Q: What does r2SCAN+rVV10 give for the reaction Ga(C2H5)3(g) → Ga(C2H5)2* + C2H5* (dissociative adsorption) at the two atoms of one dimer (bare As and bare As) on bare (001) face of AlAs with the β-type centered (4×4) reconstruction (dimer at the centre of its block, simulation cell of 1.28 nm²) (remark: other bonds change too)?
A: The Ga-As bond length of the newly formed bond in the product is 2.50 Å and the C-As bond length of the newly formed bond in the product is 2.01 Å.